First-principles data

Hf2ZrGeO8 in Amm2
functional: DFT (PBE)
ρ_calc: 7.996 g/cc
nearest-neighbor distance averaged over all atoms: 1.965 angstrom
lattice parameter a: 3.621 angstrom
cell parameter along the b axis: 6.900 angstrom
cell parameter along the c axis: 10.79 angstrom
average nearest-neighbor distance at the 8-coordinate Ge site: 2.196 angstrom

zirconium niobium nitride (ZrNb2N3) in I4/mmm, #139
functional: DFT (r2SCAN)
ρ_calc: 7.842 g/cc
nearest-neighbor distance averaged over all atoms: 2.190 angstrom
lattice parameter a: 3.156 angstrom
cell parameter along the c axis: 13.56 angstrom
average nearest-neighbor distance at the 6-coordinate Zr site: 2.219 angstrom

MoNbS2Se2 in P3m1, #156
functional: PBE+D3(BJ)
ρ_calc: 5.951 g/cc
nearest-neighbor distance averaged over all atoms: 2.475 angstrom
lattice parameter a: 3.286 angstrom
cell parameter along the c axis: 12.26 angstrom
average nearest-neighbor distance at the 6-coordinate Nb site: 2.515 angstrom

magnesium zinc sulfide (Mg6ZnS7) in R-3m, #166
functional: DFT (PBEsol)
ρ_calc: 3.015 g/cc
nearest-neighbor distance averaged over all atoms: 2.573 angstrom
lattice parameter a: 3.647 angstrom
cell parameter along the c axis: 62.48 angstrom
average nearest-neighbor distance at the 6-coordinate S site: 2.578 angstrom

BaSr2Zr3O9 in P4/mmm
functional: DFT (PBEsol)
ρ_calc: 5.656 g/cc
nearest-neighbor distance averaged over all atoms: 2.239 angstrom
lattice parameter a: 4.150 angstrom
cell parameter along the c axis: 12.45 angstrom
average nearest-neighbor distance at the 6-coordinate Zr site: 2.075 angstrom

titanium lanthanum oxide (TiLaO3) in R-3, #148
functional: DFT (PBE)
ρ_calc: 5.587 g/cc
nearest-neighbor distance averaged over all atoms: 2.125 angstrom
lattice parameter a: 5.619 angstrom
cell parameter along the c axis: 15.31 angstrom
average nearest-neighbor distance at the 6-coordinate La site: 2.463 angstrom

nickel germanide in P213, #198
functional: DFT (PBE)
ρ_calc: 8.220 g/cc
nearest-neighbor distance averaged over all atoms: 2.474 angstrom
lattice parameter a: 4.734 angstrom
average nearest-neighbor distance at the 13-coordinate Ni site: 2.709 angstrom

sodium bismuth oxide (NaBiO2) in P21/m, #11
functional: DFT (PBE)
remark: doubtful
ρ_calc: 5.721 g/cc
lattice parameter a: 6.873 angstrom
cell parameter along the c axis: 7.019 angstrom

gallium aluminum nitride (GaAl3N4) in Cm, #8, ordered Cm structure with 46% unlike-atom pairs
functional: DFT (r2SCAN)
ρ_calc: 4.030 g/cc
nearest-neighbor distance averaged over all atoms: 1.893 angstrom
lattice parameter a: 10.08 angstrom
cell parameter along the b axis: 6.249 angstrom
cell parameter along the c axis: 7.393 angstrom
lattice angle β of the conventional cell: 133.0 deg

cobalt tin sulfide (CoSnS3) in R3c, #161, ferromagnetic (0001) planes stacked antiferromagnetically
functional: DFT (PBE)
ρ_calc: 4.999 g/cc
nearest-neighbor distance averaged over all atoms: 2.356 angstrom

Ni3GaBi intermetallic in P-6m2, #187
functional: DFT (PBE)
ρ_calc: 9.650 g/cc
nearest-neighbor distance averaged over all atoms: 2.439 angstrom
lattice parameter a: 4.267 angstrom
cell parameter along the c axis: 4.963 angstrom
average nearest-neighbor distance at the 8-coordinate Ga site: 2.674 angstrom

rutile-type tantalum dioxide
functional: DFT (PBE)
ρ_calc: 9.846 g/cc
nearest-neighbor distance averaged over all atoms: 2.023 angstrom
lattice parameter a: 4.993 angstrom
cell parameter along the c axis: 2.881 angstrom
average nearest-neighbor distance at the 6-coordinate Ta site: 2.064 angstrom
experimental value: density 10 g/cm³ (tetragonal, 298 K), a = 4.709, c = 3.065 Å (tetragonal)